crystal  space group  functional  remark  energy relative to the F222 order [meV/atom]
ScGeSbTe4  P2, No. 3  DFT (PBE)  doubtful: it includes the strain energy of another functional's geometry  9.977